formula, space group, theory, remark, result
MgMoSn4, I4/mcm, r2SCAN, -, imaginary dielectric function ε2 (interband only) at 3 eV 22; imaginary dielectric function ε2 (interband only) at 5 eV 11
VTiLiSe4, Cm, r2SCAN, -, distance between the nearest titanium and selenium atoms 2.50 Å; distance between the nearest vanadium and selenium atoms 2.55 Å; distance between the nearest lithium and selenium atoms 2.69 Å
cobalt hydroxybromide, C2/m, r²SCAN+U, -, VBM offset between the two spin channels 0.41 eV; energy separation between the spin-up and spin-down conduction band minima 0.01 eV
GaPd4La2Sb3, P-4m2, r2SCAN, -, mean Bader atomic volume of lanthanum 23.0 Å^3; mean Bader atomic volume of palladium 21.1 Å^3; mean Bader atomic volume of gallium 17.4 Å^3; mean Bader atomic volume of antimony 23.9 Å^3
ZnAgCsCl4, P21/m, r²SCAN+rVV10 shifted to the HSE06 gap, -, nb(589 nm) 1.77; principal refractive index at 589 nm (42° from a) 1.78; 589 nm refractive index for polarization 21° off the c-axis 1.81
BiY6P3Se2, C2/m, r2SCAN, -, elastic constant C44 79.3 GPa; elastic constant C55 46.9 GPa; elastic constant C66 41.8 GPa; elastic constant C15 18.3 GPa; elastic constant C25 -9.6 GPa; elastic constant C35 -6.9 GPa
C11H7ClFN3O, P-1, HSE06, -, computed band gap Eg 4.2 eV
SnAu5Y6, Cmmm, r2SCAN, -, real part ε1 of the complex permittivity for 633 nm light -1.1; ε″(633 nm) 11
FeTaSi, Pnma, r2SCAN, "metallic, and in good metals electrons carry most of the heat", B/G 1.72; speed of sound (longitudinal) 5.68 km s⁻¹; shear sound velocity 3.25 km s⁻¹; average speed of sound 3.61 km s⁻¹; Debye temperature 450 K; minimum lattice contribution to the thermal conductivity 1.2 W m⁻¹ K⁻¹
HgGe2I4, R-3m, r²SCAN + SOC, -, energy separation of the spin-split valence bands 0.00 meV; VB spin-splitting coefficient α 0.00 eV Å; SOC-induced conduction-band spin splitting 0.00 meV; spin-splitting parameter α of the conduction band 0.00 eV Å
BaCaZr8P12O48, P-1, r²SCAN + SOC, -, energy separation of the spin-split valence bands 0.00 meV; VB spin-splitting coefficient α 0.00 eV Å; SOC-induced conduction-band spin splitting 0.00 meV; spin-splitting parameter α of the conduction band 0.00 eV Å
C16H9NO6, Pc, r²SCAN+rVV10, -, zz component of the N electric-field-gradient tensor in its principal axis system -2.62 ×10²¹ V/m²; EFG asymmetry parameter η at the N site 0.09; N quadrupolar coupling constant CQ (absolute value) 1.30 MHz; highest ν_NQR(N) 1.00 MHz